Calculated properties

Crystal & Symmetry & Method & Result \\
\hline
Al2 As1 P1 & R3m, #160 & DFT-r2SCAN & hole mass (harmonic mean over directions) 0.309 m_e \\
Ba1 O8 Sr3 & Imm2, #44 & DFT-PBEsol & density 4.080 g/cm³; mean distance to the nearest neighbour 1.828 Å; lattice constant a 5.345 Å; lattice constant b 9.893 Å; lattice constant c 8.130 Å; mean distance from Sr to its 8 nearest neighbours 2.546 Å \\